compound; symmetry; system; functional; F vibrational energy ħω (lowest of three modes, frozen host lattice) [meV]; second-lowest of the three local vibrational mode energies of F (host atoms fixed) [meV]; energy of the highest of the three local vibrational modes of F in a frozen host lattice [meV]
Os; P63/mmc, hexagonal; one fluorine atom captured by a single vacancy, F next to 3 Os; r²SCAN; 36; 36; 44
NbC (niobium carbide); Fm-3m, cubic; interstitial fluorine atom, most stable site, F takes a site of C and pushes that atom out, F next to 6 Nb and 4 C, host C displaced off the lattice sites; r²SCAN; 29; 31; 39
WSi2 (tungsten silicide); I4/mmm, tetragonal; one F atom captured by the Si monovacancy, F next to 1 W and 4 Si; r²SCAN; 23; 23; 51
Ti2AlC (titanium aluminum carbide); P63/mmc, hexagonal; one F atom captured by the C monovacancy, F next to 6 Ti; r²SCAN; 34; 43; 43
Nb4N3; I4/mmm; F trapped at a vacancy of N, the lowest of the inequivalent N sites, F next to 6 Nb; r²SCAN; 29; 29; 38